DFT results

We ran r²SCAN on beta1-Ni3Si (at 1.5 GPa) and found that its avg. Fermi velocity vF is 1.722 10⁵ m/s, its ħω_p (directional average) is 1.982 eV and its ρ0λ averaged over transport directions is 22.63 10⁻¹⁶ Ω m². When niccolite (AsNi) (ε_biax = +1% in the (0001) plane) is calculated with revPBE (remark: doubtful), the avg. Fermi velocity vF is 4.911 10⁵ m/s.